DFT results

- H3PO4-induced splitting of In(OH)F(H2O)-OIn(OH)2(H2O) (In2O3 model cluster) at its In–O bond under aqueous conditions, 3 further explicit waters, etchant at 1 mol/L, a path on which the metal first binds the new group: PBE0-D3(BJ)/SMD//B3LYP-D4 (remark: this method missed its lab check; the change with temperature is unreliable; the metal has fewer neighbors than in many solids, so may react far more easily than its film; the metal may hold too few waters; ωB97M-V's barriers on metals are below measured ones; forms with a further bridge, which can be much lower, were left out) log10(k_Eyring/s⁻¹) per bond at 80 °C with 1 mol/L etchant 7.1, log10(k_Eyring/s⁻¹) per bond at 160 °C with 1 mol/L etchant 8.1
- H3PO4-induced splitting of Sn(OH)3-OSn(OH)3 (SnO2 model cluster) at its Sn–O bond under aqueous conditions, 3 further explicit waters, etchant at 1 mol/L, a path on which the metal first binds the new group: LC-ωPBE-D3(BJ)/SMD//B3LYP-D4 (remark: this method missed its lab check; the change with temperature is unreliable; rough, as its top isn't a saddle; the metal has fewer neighbors than in many solids, so may react far more easily than its film; the metal may hold too few waters; ωB97M-V's barriers on metals are below measured ones; forms with a further bridge, which can be much lower, were left out) log10(k_Eyring/s⁻¹) per bond at 80 °C with 1 mol/L etchant 6.2, log10(k_Eyring/s⁻¹) per bond at 160 °C with 1 mol/L etchant 7.3
- water-induced Si-C bond scission in the Si(OH)3-CH2SiH3 cluster model of SiC or SiCO in aqueous solution, 2 further explicit waters, in pure water, direct path with no adduct: ωB97M-V/C-PCM//B3LYP-D4 (remark: this method missed its lab check; the change with temperature is unreliable) log10 k (Eyring, per bond, k in s⁻¹, 80 °C, pure water) -17.8, log10 k (Eyring, per bond, k in s⁻¹, 160 °C, pure water) -13.9
- breaking of the Ge-H bond by aqueous HF2⁻ in germanium modeled as the cluster GeH(GeH3)2-H, 1 further explicit water, etchant at 1 mol/L, direct path with no adduct: r²SCAN-D4/SMD//B3LYP-D4 (remark: this method missed its lab check; the change with temperature is unreliable; with so few waters the separated reactants lie too high, so the etchant seems too reactive; ωB97M-V's barriers for Ge and SiGe are far above those from measured etch rates) log10(k_Eyring/s⁻¹) per bond at 80 °C with 1 mol/L etchant -6.3
- the aqueous cleavage of the Si-H bond of Si(SiH3)3-H (a cluster model of silicon) by water (helped by ethylenediamine), 3 further explicit waters, etchant at 1 mol/L, associative path: LC-ωPBE-D3(BJ)/SMD//B3LYP-D4 (remark: this method missed its lab check; the change with temperature is unreliable) log10(k_Eyring/s⁻¹) per bond at 80 °C with 1 mol/L etchant -1.8
- aqueous cleavage of the Si-O bond of SiF-O at a corner of the cube Si8O12, whose other corners bear H (a cluster model of SiO2) by water, 3 further explicit waters, in pure water, associative path: PBE0-D3(BJ)/SMD//B3LYP-D4 (remark: this method missed its lab check; the change with temperature is unreliable) log10 k (Eyring, per bond, k in s⁻¹, 80 °C, pure water) 1.9, log10 k (Eyring, per bond, k in s⁻¹, 160 °C, pure water) 2.3
- aqueous cleavage of the Si-O bond of SiF3-OAs(OH)2 (a cluster model of arsenic-doped oxide) by HF with H3O⁺, 3 further explicit waters, etchant at 1 mol/L, its parts already together, associative path: r²SCAN-D4/SMD//B3LYP-D4 (remark: this method missed its lab check; the change with temperature is unreliable) base-10 logarithm of the per-bond Eyring rate in s⁻¹ at 80 °C and a pre-associated etchant concentration of 1 mol L⁻¹ 7.1
- the aqueous cleavage of the Si-Si bond of Si(SiH3)2(OH)-SiH3 (a cluster model of silicon) by F⁻, 3 further explicit waters, etchant at 1 mol/L, associative path: PBE0-D3(BJ)/SMD//B3LYP-D4 (remark: this method missed its lab check; the change with temperature is unreliable) log10(k_Eyring/s⁻¹) per bond at 80 °C with 1 mol/L etchant 0.0
- aqueous Si–N bond cleavage in SiF3-NHSiH3 (Si3N4 cluster model) by H2O with the assistance of NH3, 3 further explicit waters, etchant at 1 mol/L, associative path: PBE0-D3(BJ)/SMD//B3LYP-D4 (remark: this method missed its lab check; the change with temperature is unreliable; ωB97M-V's Si-N barriers are far below those from measured etch rates) log10(k_Eyring/s⁻¹) per bond at 80 °C with 1 mol/L etchant 7.2
- Ge–Ge bond-breaking reaction of NH4⁺/HF2⁻ with GeH2(GeH3)-GeH3, a cluster model for germanium, in water, 3 further explicit waters, etchant at 1 mol/L, its parts already together, direct path with no adduct: ωB97M-V/C-PCM//B3LYP-D4 (remark: this method missed its lab check; the change with temperature is unreliable; ωB97M-V's barriers for Ge and SiGe are far above those from measured etch rates) base-10 logarithm of the per-bond Eyring rate in s⁻¹ at 80 °C and a pre-associated etchant concentration of 1 mol L⁻¹ -12.9
- aqueous etching reaction in which HF acts with HCl to split the Si–N bond of Si(NHSiH3)2(OH)-NHSiH3 (a model cluster for Si3N4), 3 further explicit waters, etchant at 1 mol/L, its parts already together, associative path: ωB97M-V/C-PCM//B3LYP-D4 (remark: this method missed its lab check; the change with temperature is unreliable; ωB97M-V's Si-N barriers are far below those from measured etch rates) base-10 logarithm of the per-bond Eyring rate in s⁻¹ at 80 °C and a pre-associated etchant concentration of 1 mol L⁻¹ 5.8
- the aqueous cleavage of the Si-Si bond of Si(SiH3)F2-SiH3 (a cluster model of silicon) by water (helped by F⁻), 3 further explicit waters, etchant at 1 mol/L, associative path: ωB97M-V/C-PCM//B3LYP-D4 (remark: this method missed its lab check; the change with temperature is unreliable) log10(k_Eyring/s⁻¹) per bond at 80 °C with 1 mol/L etchant 3.4
- aqueous cleavage of the Ti-N bond of Ti(OOH)(OH)2-NHTi(OH)3 (a cluster model of titanium nitride in peroxide) by HF with H3O⁺, 3 further explicit waters, etchant at 1 mol/L, its parts already together, a path on which the metal first binds the new group: LC-ωPBE-D3(BJ)/SMD//B3LYP-D4 (remark: this method missed its lab check; the change with temperature is unreliable; rough, as its top isn't a saddle; the metal has fewer neighbors than in many solids, so may react far more easily than its film; the metal may hold too few waters; ωB97M-V's barriers on metals are below measured ones; forms with a further bridge, which can be much lower, were left out) base-10 logarithm of the per-bond Eyring rate in s⁻¹ at 80 °C and a pre-associated etchant concentration of 1 mol L⁻¹ 8.8
- hydrolysis of the Si–O bond of Si(CH3)2(OH)-OSiH3 (a low-k organosilicate cluster model) in aqueous solution, 3 further explicit waters, in pure water, associative path: LC-ωPBE-D3(BJ)/SMD//B3LYP-D4 (remark: this method missed its lab check; the change with temperature is unreliable) log10 k (Eyring, per bond, k in s⁻¹, 80 °C, pure water) -7.9, log10 k (Eyring, per bond, k in s⁻¹, 160 °C, pure water) -5.8
- the aqueous cleavage of the Si-N bond of Si(OH)3-N(SiH3)2 (a cluster model of silicon nitride) by water (helped by NH3), 3 further explicit waters, etchant at 1 mol/L, associative path: r²SCAN-D4/SMD//B3LYP-D4 (remark: this method missed its lab check; the change with temperature is unreliable; ωB97M-V's Si-N barriers are far below those from measured etch rates) log10(k_Eyring/s⁻¹) per bond at 80 °C with 1 mol/L etchant 2.3
- aqueous Si-H bond oxidation with AcOOH as the oxidant in the Si(GeH3)(SiH3)2-H cluster used to model SiGe, 3 further explicit waters, etchant at 1 mol/L, one-step oxidation: r²SCAN-D4/SMD//B3LYP-D4 (remark: this method missed its lab check; the change with temperature is unreliable; B3LYP-D4 and ωB97M-V disagree, so the saddle may be misplaced) log10(k_Eyring/s⁻¹) per bond at 80 °C with 1 mol/L etchant 0.1
- the aqueous cleavage of the Si-O bond of Si(CH3)2(OH)-OSiH3 (a cluster model of a low-k organosilicate) by H3PO4, 3 further explicit waters, etchant at 1 mol/L, direct path with no adduct: LC-ωPBE-D3(BJ)/SMD//B3LYP-D4 (remark: this method missed its lab check; the change with temperature is unreliable) log10(k_Eyring/s⁻¹) per bond at 80 °C with 1 mol/L etchant -3.0, log10(k_Eyring/s⁻¹) per bond at 160 °C with 1 mol/L etchant -2.1
- the aqueous cleavage of the Si-O bond of Si(OSiH3)3-OSiH3 (a cluster model of SiO2) by water, 3 further explicit waters, in pure water, associative path: r²SCAN-D4/SMD//B3LYP-D4 (remark: this method missed its lab check; the change with temperature is unreliable) log10 k (Eyring, per bond, k in s⁻¹, 80 °C, pure water) -0.6, log10 k (Eyring, per bond, k in s⁻¹, 160 °C, pure water) -0.1
- Si–O bond cleavage in SiF3-OSiF3 (a cluster model of SiO2) by OH⁻ in aqueous solution, 3 further explicit waters, etchant at 1 mol/L, associative path: ωB97M-V/C-PCM//B3LYP-D4 (remark: this method missed its lab check; the change with temperature is unreliable) log10(k_Eyring/s⁻¹) per bond at 80 °C with 1 mol/L etchant 4.2
- the aqueous cleavage of the Si-O bond of SiF3-OSi(OH)3 (a cluster model of SiO2) by water (helped by H2PO4⁻), 3 further explicit waters, etchant at 1 mol/L, associative path: ωB97M-V/C-PCM//B3LYP-D4 (remark: this method missed its lab check; the change with temperature is unreliable; a lower path may exist) log10(k_Eyring/s⁻¹) per bond at 80 °C with 1 mol/L etchant 4.6, log10(k_Eyring/s⁻¹) per bond at 160 °C with 1 mol/L etchant 6.3
- splitting of the silicon–hydrogen bond of Si(SiH3)3–H (a cluster mimicking silicon) by NH3 dissolved in water, 3 further explicit waters, etchant at 1 mol/L, direct path with no adduct: DLPNO-CCSD(T)/CBS//B3LYP-D4 plus ωB97M-V/SMD solvation (remark: this method missed its lab check; the change with temperature is unreliable) log10(k_Eyring/s⁻¹) per bond at 80 °C with 1 mol/L etchant -14.6
- H3O⁺-assisted hydrolysis of In(OH)F(H2O)–OIn(OH)2(H2O) (a cluster mimicking In2O3) at the In–O bond in water, 3 further explicit waters, etchant at 1 mol/L, hydrolysis: r²SCAN-D4/SMD//B3LYP-D4 (remark: this method missed its lab check; the change with temperature is unreliable; the metal has fewer neighbors than in many solids, so may react far more easily than its film; the metal may hold too few waters; ωB97M-V's barriers on metals are below measured ones; forms with a further bridge, which can be much lower, were left out) log10(k_Eyring/s⁻¹) per bond at 80 °C with 1 mol/L etchant 5.0, log10(k_Eyring/s⁻¹) per bond at 160 °C with 1 mol/L etchant 6.2
- Si-N bond breaking by F⁻(aq) in SiCN modeled as a Si(NH2)3-N(CH3)2 cluster, 3 further explicit waters, etchant at 1 mol/L, associative path: ωB97M-V/C-PCM//B3LYP-D4 (remark: this method missed its lab check; the change with temperature is unreliable; ωB97M-V's Si-N barriers are far below those from measured etch rates) log10(k_Eyring/s⁻¹) per bond at 80 °C with 1 mol/L etchant -0.3
- aqueous cleavage of the Si-O bond of Si(OSi(OH)3)F2-OSi(OH)3 (a cluster model of SiO2) by water, 3 further explicit waters, in pure water, associative path: ωB97M-V/C-PCM//B3LYP-D4 (remark: this method missed its lab check; the change with temperature is unreliable) log10 k (Eyring, per bond, k in s⁻¹, 80 °C, pure water) 4.2, log10 k (Eyring, per bond, k in s⁻¹, 160 °C, pure water) 4.1
- aqueous cleavage of the Si-O bond of SiH(SiH3)2-OH (a cluster model of silicon) by HF with H3O⁺, 3 further explicit waters, etchant at 1 mol/L, its parts already together, associative path: PBE0-D3(BJ)/SMD//B3LYP-D4 (remark: this method missed its lab check; the change with temperature is unreliable) base-10 logarithm of the per-bond Eyring rate in s⁻¹ at 80 °C and a pre-associated etchant concentration of 1 mol L⁻¹ 4.5
- Zr–N bond cleavage in Zr(OH)3-NHZr(OH)3 (a cluster model of the oxidized zirconium nitride surface) by F⁻ in aqueous solution, 3 further explicit waters, etchant at 1 mol/L, a path on which the metal first binds the new group: PBE0-D3(BJ)/SMD//B3LYP-D4 (remark: this method missed its lab check; the change with temperature is unreliable; the metal has fewer neighbors than in many solids, so may react far more easily than its film; the metal may hold too few waters; ωB97M-V's barriers on metals are below measured ones; forms with a further bridge, which can be much lower, were left out) log10(k_Eyring/s⁻¹) per bond at 80 °C with 1 mol/L etchant 5.2
- aqueous cleavage of the Si-O bond of Si(OH)-O at a corner of the prism Si6O9, on the edge between its two triangles, whose other corners bear H (a cluster model of SiO2) by HF, 3 further explicit waters, etchant at 1 mol/L, associative path: ωB97M-V/C-PCM//B3LYP-D4 (remark: this method missed its lab check; the change with temperature is unreliable) log10(k_Eyring/s⁻¹) per bond at 80 °C with 1 mol/L etchant 1.8
- aqueous oxidation of the Si-B bond of Si(OH)3-BH3⁻ (a cluster model of boron-doped silicon) by H2O2, 3 further explicit waters, etchant at 1 mol/L, one-step oxidation: r²SCAN-D4/SMD//B3LYP-D4 (remark: this method missed its lab check; the change with temperature is unreliable; B3LYP-D4 and ωB97M-V disagree, so the saddle may be misplaced) log10(k_Eyring/s⁻¹) per bond at 80 °C with 1 mol/L etchant 0.7
- reaction of the F⁻ anion with the silicon nitride model compound Si(OH)3-NH2 to break the Si–N bond under aqueous conditions, 4 further explicit waters, etchant at 1 mol/L, associative path: ωB97M-V/C-PCM//B3LYP-D4 (remark: this method missed its lab check; the change with temperature is unreliable; ωB97M-V's Si-N barriers are far below those from measured etch rates) log10(k_Eyring/s⁻¹) per bond at 80 °C with 1 mol/L etchant 5.1
- HF-induced splitting of Si(OSiH3)F2-OSiH3 (SiO2 model cluster) at its Si–O bond under aqueous conditions, 2 further explicit waters, etchant at 1 mol/L, associative path: ωB97M-V/C-PCM//B3LYP-D4 (remark: this method missed its lab check; the change with temperature is unreliable; rough, as its top isn't a saddle) log10(k_Eyring/s⁻¹) per bond at 80 °C with 1 mol/L etchant 2.2
- Ge-H bond cleavage in Ge(GeH3)2(SiH3)-H (a cluster model of SiGe) by F⁻ in aqueous solution, 3 further explicit waters, etchant at 1 mol/L, direct path with no adduct: ωB97M-V/C-PCM//B3LYP-D4 (remark: this method missed its lab check; the change with temperature is unreliable; ωB97M-V's barriers for Ge and SiGe are far above those from measured etch rates) log10(k_Eyring/s⁻¹) per bond at 80 °C with 1 mol/L etchant -14.7
- aqueous Hf-O scission with H2O2 as the etching species (no O-O cleavage, Hf(OH)2F-OHf(OH)3 cluster for HfO2), 3 further explicit waters, etchant at 1 mol/L, a path on which the metal first binds the new group: LC-ωPBE-D3(BJ)/SMD//B3LYP-D4 (remark: this method missed its lab check; the change with temperature is unreliable; the metal has fewer neighbors than in many solids, so may react far more easily than its film; the metal may hold too few waters; ωB97M-V's barriers on metals are below measured ones; forms with a further bridge, which can be much lower, were left out) log10(k_Eyring/s⁻¹) per bond at 80 °C with 1 mol/L etchant 4.4